Simulation summary

Au2O3 [Fdd2], (010) surface, 6.4 Å film
functional: DFT (PBE)
electron affinity: 6.4 eV

Pb2SSe [Pmn21], (100) surface, 8.6 Å film
functional: DFT (r2SCAN)
electron affinity: 3.4 eV

ZnS, (10-10) film, about 10 Å thick, with Se for the outermost S
functional: DFT (PBE)
electron affinity: 3.7 eV

zircon-type LuPO4 [I41/amd], (110) surface, 9.6 Å film
functional: HSE06@PBE
electron affinity: 2.3 eV

Al2O3(11-20) surface [#148], slab thickness = 4.8 Å
functional: HSE06@PBE
electron affinity: 3.1 eV
experiment: Al2O3 (phase not stated): electron affinity = 1.92 eV

Ba2CaB2O6(100) surface [#12], slab thickness = 12.6 Å
functional: PBE+D3(BJ)
electron affinity: 1.0 eV

rock-salt MgO(001) surface, slab thickness = 17.0 Å
functional: PBE+D3(BJ)
electron affinity: 1.6 eV
experiment: MgO (Fm-3m): electron affinity = 1 eV

HfSSe [#156], 2D sheet, 1-layer-thick film
functional: PBE+D3(BJ)
electron affinity: 5.0 eV